First-principles data

* zirconium titanate (ZrTiO4) in No. 4, uniaxial ε_[010] = +3%, ε⊥ = 0: PET-OMat-S (machine-learned potential) energy relative to the unstrained cell 9.389 meV/atom, uniaxial stress, positive in tension 8.677 GPa
* B2 nickel monoaluminide, -1% isotropic strain within the (110) plane: PET-MAD-S 1.6 (machine-learned potential) energy relative to the unstrained cell 2.474 meV/atom, mean in-plane stress, positive in tension -3.432 GPa